According to B3LYP, ZrS2 (space group P-3m1, #164) has a calculated minimum direct band gap of 2.586 eV. According to DFT-LDA, Ga2Al3P4As (space group R3m, #160) has a calculated minimum direct band gap of 1.371 eV. At the HSE06@PBE level, InGa5N6 (space group Cm) (+1% biaxial strain in the (001) plane) shows a calculated minimum direct band gap of 2.148 eV. At the GW (G0W0 from LDA) level, cubic perovskite NaTaO3 shows a calculated minimum direct band gap of 4.774 eV. In experiments on NaTaO3 (orthorhombic perovskite, Pnma), the band gap is 4.0 eV.